Ca2PdAg(102) slab (P4/mmm) by DFT (r2SCAN) => r2SCAN E_ad(OH) -1.93 eV, r2SCAN E_ad(OOH) 1.37 eV, ΔE_ad(OH) − ΔE_ad(OOH) from DFT with r²SCAN -3.299 eV
pyrite-type copper disulphide(100) slab by DFT (r2SCAN) => r2SCAN E_ad(OH) 1.03 eV, r2SCAN E_ad(OOH) 4.39 eV, ΔE_ad(OH) − ΔE_ad(OOH) from DFT with r²SCAN -3.358 eV
PtAu5(11-2) slab (C2/m) by DFT (r2SCAN) => r2SCAN E_ad(OH) 0.87 eV, r2SCAN E_ad(OOH) 4.06 eV, ΔE_ad(OH) − ΔE_ad(OOH) from DFT with r²SCAN -3.187 eV
Fe4Ni5Zn(001) slab (Pmmm) by DFT (r2SCAN) => r2SCAN E_ad(OH) -0.80 eV, r2SCAN E_ad(OOH) 2.74 eV, ΔE_ad(OH) − ΔE_ad(OOH) from DFT with r²SCAN -3.54 eV